crystal & symmetry & system & method & remark & result \\
\hline
AlBN2 & Cm, No. 8 & neutral Al monovacancy (V_Al) (5-fold site), -0.5% biaxial strain in the (001) plane of the ordered structure, 32-atom supercell & RPBE & - & net spin moment of the cell 1 μB; largest spin moment on one atom 0.650 μB \\
(110)-oriented GeSiO4 surface & C2221, No. 20 & 15.2 Å thick film & HSE06@PBE & - & ionization energy 9.63 eV \\
SrCaTi2O6 & I-42m, No. 121 & - & rigid-ion Morse (force field) & doubtful: the cell and its end members may not have kept one structure & energy of mixing from CaTiO3 and SrTiO3 in the I4/mcm structure 12.34 meV/atom \\
(110)-oriented Zr2CN surface & P4/mmm, No. 123 & 11.6 Å thick film & DFT-PBE & - & density of states within about 0.2 eV of the Fermi level 0.246 states/eV per atom \\
Cu12Sn2SiGe & Fmm2, No. 42 & - & AM05 & - & volume 12.8 Å³ per atom \\
magnesium diselenite (MgSe2O5) & Pbcn, No. 60 & neutral native Mg interstitial (Mg_i), 32-atom supercell, elemental reference states & DFT-r2SCAN & - & formation energy -1.75 eV \\
WSeTe & P63mc, No. 186 & nanosheet, 3-layer slab & PBE+rVV10L & doubtful & electron affinity 5.06 eV \\
GeBi2Te4 & - & substitutional P impurity at the Te site (P_Te) (next to 3 Bi) in a sheet, 1 of 16 replaced & DFT-PBE & doubtful & net spin moment of the cell 0.308 μB; largest spin moment on one atom 0.022 μB \\